Computed values

compound, symmetry, case, method, remark, result
manganese aluminum, Pm-3m, "W substitutional on Al, x_W = 6.25%", PBEsol, -, average DOS within approximately ±0.4 eV of the Fermi level 0.945 states/eV per atom; spin polarization P close to the Fermi level -76.35 %; cell spin magnetic moment 26.57 Bohr magnetons; maximum local spin moment 1.915 Bohr magnetons
La2AgCu3Al4, P-4m2, "neutral La-on-Al antisite defect (site 1 of 3), supercell of 30 atoms", r2SCAN, -, average DOS within approximately ±0.4 eV of the Fermi level 0.574 states/eV per atom
TaWMo2P4, P3m1, -, r2SCAN+SOC, -, average DOS within approximately ±0.4 eV of the Fermi level 0.394 states/eV per atom
La2Pd4Ga3Al, P-4m2, "neutral Ga vacancy (4-fold site), supercell of 30 atoms", PBEsol, -, average DOS within approximately ±0.4 eV of the Fermi level 0.688 states/eV per atom
Hf4ZnAlN2, P-6m2, "neutral Al vacancy, supercell of 32 atoms", r2SCAN+SOC, -, average DOS within approximately ±0.4 eV of the Fermi level 0.403 states/eV per atom
CuZr2Sb3, P-4m2, "neutral Zr vacancy, supercell of 24 atoms", r2SCAN, -, average DOS within approximately ±0.4 eV of the Fermi level 0.504 states/eV per atom
Ti2TaAl3, Cmmm, -, r2SCAN+D3(BJ), -, average DOS within approximately ±0.4 eV of the Fermi level 0.609 states/eV per atom
Hf3Zr3Nb2N8, C2/m, "neutral Nb vacancy, 48-atom cell", r2SCAN, -, average DOS within approximately ±0.4 eV of the Fermi level 0.272 states/eV per atom
Ga3Al5N7As, Cm, -, HISS+SOC, -, average DOS within approximately ±0.4 eV of the Fermi level 0.006 states/eV per atom
Pd2NiSe4, Imma, "neutral Ni-on-Se antisite defect (next to 2 Ni and 2 Pd), supercell of 28 atoms", optPBE-vdW, -, average DOS within approximately ±0.4 eV of the Fermi level 0.581 states/eV per atom
Li2SiGe3As6, P1, -, PBEsol, -, average DOS within approximately ±0.4 eV of the Fermi level 0.117 states/eV per atom; G_Hill 22.37 GPa; VRH-averaged elastic modulus E 58.15 GPa; maximum zone-centre vibrational frequency of the computational cell 431.9 cm^-1; ΔE_mix vs. Imm2 LiGe2As3 and Imm2 LiSi2As3 -0.138 meV per atom; polycrystalline Poisson's ratio ν (Hill average) 0.300
AuSe6Br2, P-1, "neutral Se-on-Br antisite defect, supercell of 27 atoms", rVV10, "doubtful: the average over energy may be far from the value at the Fermi level itself, and can even change the other way", average DOS within approximately ±0.4 eV of the Fermi level 0.354 states/eV per atom
ZrMo3S5Te3, P3m1, -, rVV10, -, average DOS within approximately ±0.4 eV of the Fermi level 0.275 states/eV per atom; spin polarization P close to the Fermi level 16.42 %; maximum local spin moment 0.276 Bohr magnetons
LaPd5P, P4/mmm, "As substituting for P, 1 in 4", HSE06, -, average DOS within approximately ±0.4 eV of the Fermi level 0.306 states/eV per atom
niobium(IV) selenide, P63/mmc, -, rev-vdW-DF2, -, average DOS within approximately ±0.4 eV of the Fermi level 0.649 states/eV per atom
La2AuCu4Si3, C222, "In substituting for Si (4-fold site), 1 in 9", HSE06, -, average DOS within approximately ±0.4 eV of the Fermi level 0.343 states/eV per atom
TaZrS4, P2/m, -, HSE06+D3(BJ), -, average DOS within approximately ±0.4 eV of the Fermi level 0.303 states/eV per atom
Ti2RhNiSb2, R3m, -, vdW-DF-cx, -, average DOS within approximately ±0.4 eV of the Fermi level 0.970 states/eV per atom
Co4PtNiAl2, C2/m, -, HSE06, -, average DOS within approximately ±0.4 eV of the Fermi level 0.335 states/eV per atom; spin polarization P close to the Fermi level -22.10 %; maximum local spin moment 2.065 Bohr magnetons
BaPtBiO6, P312, "S substitutional on O, 1/18 substitution", HSE06, "doubtful: the cells may differ in a second way, such as a distortion that only some of them made, so their differences needn't come from the stated change", average DOS within approximately ±0.4 eV of the Fermi level 0.245 states/eV per atom
Mo6PtGa, Pm-3, -, BEEF-vdW, -, average DOS within approximately ±0.4 eV of the Fermi level 0.738 states/eV per atom
Hf3Ta3W2C8, P2/m, -, rev-vdW-DF2, -, average DOS within approximately ±0.4 eV of the Fermi level 0.305 states/eV per atom
Hf7C3, R-3m, "neutral Hf vacancy (site 2 of 4), supercell of 30 atoms", r2SCAN+SOC, -, average DOS within approximately ±0.4 eV of the Fermi level 0.620 states/eV per atom
Ni6Pd2Sn3Sb, Pmm2, -, r2SCAN, -, average DOS within approximately ±0.4 eV of the Fermi level 0.616 states/eV per atom; G_Hill 43.73 GPa; VRH-averaged elastic modulus E 118.8 GPa; polycrystalline Poisson's ratio ν (Hill average) 0.359; longitudinal acoustic velocity (polycrystalline average) 4.699 km s⁻¹; polycrystalline transverse sound velocity 2.206 km s⁻¹
MgIrP, P21/c, "Pt substitutional on Ir, 1/8 substitution", mBEEF, -, average DOS within approximately ±0.4 eV of the Fermi level 0.214 states/eV per atom
Cu3Zn, C2/m, "neutral Cu vacancy (site 2 of 3), supercell of 32 atoms", r2SCAN+D3(BJ)-ATM, -, average DOS within approximately ±0.4 eV of the Fermi level 0.255 states/eV per atom
HfTi2RuO8, Pmmm, "vanadium substitutional on Ti (site 2 of 2), 1/6 substitution", r2SCAN, not the ground state, average DOS within approximately ±0.4 eV of the Fermi level 0.143 states/eV per atom; spin polarization P close to the Fermi level -59.17 %; cell spin magnetic moment 7 Bohr magnetons; maximum local spin moment 1.255 Bohr magnetons
MgCu6Al, P-6m2, "neutral Cu vacancy (site 1 of 2), supercell of 24 atoms", r2SCAN, -, average DOS within approximately ±0.4 eV of the Fermi level 0.264 states/eV per atom
NbWTe4, P-3m1, "neutral Nb vacancy, supercell of 48 atoms", rVV10, "doubtful: the cells may differ in a second way, such as a distortion that only some of them made, so their differences needn't come from the stated change", average DOS within approximately ±0.4 eV of the Fermi level 0.454 states/eV per atom
Ca3LaTi4O12, Pm, "vanadium substitutional on Ti (site 2 of 2), 1/8 substitution", r2SCAN+D3(BJ)-ATM, -, average DOS within approximately ±0.4 eV of the Fermi level 0.159 states/eV per atom; spin polarization P close to the Fermi level 30.60 %; cell spin magnetic moment 2.609 Bohr magnetons; maximum local spin moment 1.595 Bohr magnetons
Mo3Cu4Al4, Cm, "Co substitutional on Cu (site 4 of 4), 1/12 substitution", r2SCAN, -, average DOS within approximately ±0.4 eV of the Fermi level 0.508 states/eV per atom
FrTl2In, P21/m, "neutral In vacancy, 32-atom cell", HSE12s, -, average DOS within approximately ±0.4 eV of the Fermi level 0.440 states/eV per atom